## Ga₄Sn₃GeSe₄ (Cm)
LDA results
density of electronic states g(E) within roughly 0.4 eV on either side of the Fermi level: 0.219 states/eV per atom

## CuV2O4 (Fd-3m)
r2SCAN+rVV10 results
remark: not the ground state
density of electronic states g(E) within roughly 0.4 eV on either side of the Fermi level: 0.591 states/eV per atom
spin polarisation in the vicinity of the Fermi level: 98.66 %
maximum local spin moment: 1.391 μB

## ZrGaAl₂ (Fmmm)
HSE results
density of electronic states g(E) within roughly 0.4 eV on either side of the Fermi level: 0.259 states/eV per atom
maximum zone-centre vibrational frequency of the computational cell: 330.5 1/cm

## BaZnSn (Cmcm)
SOGGA results
density of electronic states g(E) within roughly 0.4 eV on either side of the Fermi level: 0.414 states/eV per atom

## MgCd₂Nd (Fm-3m)
r2SCAN-L results
density of electronic states g(E) within roughly 0.4 eV on either side of the Fermi level: 1.422 states/eV per atom
spin polarisation in the vicinity of the Fermi level: 65.82 %
maximum local spin moment: 3.206 μB

## Hf₅ZrO₆ (P-6)
r2SCAN+SOC results
density of electronic states g(E) within roughly 0.4 eV on either side of the Fermi level: 0.043 states/eV per atom

## Y₄ZrScZn₆ (C2/m)
r²SCAN results
density of electronic states g(E) within roughly 0.4 eV on either side of the Fermi level: 0.800 states/eV per atom

## NbMoCr₂C₂ (P4mm)
rVV10 results
density of electronic states g(E) within roughly 0.4 eV on either side of the Fermi level: 0.674 states/eV per atom

## BaSrBi₁₀ (C2/m)
HISS results
remark: doubtful: it relaxed to a cell whose proportions differ from the given one's by over 8%
density of electronic states g(E) within roughly 0.4 eV on either side of the Fermi level: 0.341 states/eV per atom

## LaCeIr₂Ga₆ (Amm2)
HISS results
density of electronic states g(E) within roughly 0.4 eV on either side of the Fermi level: 0.524 states/eV per atom

## Fe2NiPd (C2/m)
r²SCAN results
density of electronic states g(E) within roughly 0.4 eV on either side of the Fermi level: 0.614 states/eV per atom
spin polarisation in the vicinity of the Fermi level: -58.91 %
maximum local spin moment: 3.115 μB

## Ti₄Bi₂Sb₅As (Amm2), (010) in-plane biaxial strain of +2.4%, no out-of-plane cell relaxation
r2SCAN+D3(BJ)-ATM results
density of electronic states g(E) within roughly 0.4 eV on either side of the Fermi level: 0.415 states/eV per atom
E(ε) − E(0): 16.23 meV per atom
⟨σ_∥⟩ (tension positive): 4.839 GPa

## LaYCu₂In₆ (Amm2)
LDA results
density of electronic states g(E) within roughly 0.4 eV on either side of the Fermi level: 0.309 states/eV per atom

## Ba₃Fe₂PbO₉ (P-3m1)
LDA results
remark: not the ground state
density of electronic states g(E) within roughly 0.4 eV on either side of the Fermi level: 0.319 states/eV per atom
spin polarisation in the vicinity of the Fermi level: -32.99 %
maximum local spin moment: 2.610 μB

## Ta₅Ni (P2/m)
LDA results
density of electronic states g(E) within roughly 0.4 eV on either side of the Fermi level: 1.013 states/eV per atom

## Ni₆Ga₄AlIn (I4/mmm)
LDA results
density of electronic states g(E) within roughly 0.4 eV on either side of the Fermi level: 0.437 states/eV per atom